DFT results

HSE06 predicts that monoclinic CaLa2ZrO6 (P21/c, No. 14) has a static dielectric constant of 32. Measurements on BiAlO3 (rhombohedral, R3c) find a static permittivity of 94.2 (ceramic, 298 K). r2SCAN predicts that BiAlO3 (Pcca) has a static dielectric constant of 25.